Simulation summary

compound; symmetry; case; method; Rh nearest-neighbour distance at the dislocation core (q = -1) [Å]; q_Löwdin(Rh) at the dislocation core, defect charge q = -1 [e]; distance of the lowest-energy site from the dislocation core centre, charge state -1 [Å]; excess Voronoi volume of its most stable site in the clean dislocation core, for charge state -1 [%]
silicon (Si); Fd-3m; rhodium replacing silicon at the Shockley partial of 90° character, Burgers vector 1/6⟨112⟩, line along ⟨110⟩, glide plane (111), core structure: glide set, with the single-period reconstruction, one defect per 15.4 Å of line; r2SCAN; 2.28; 0.18; 0.7; 0.0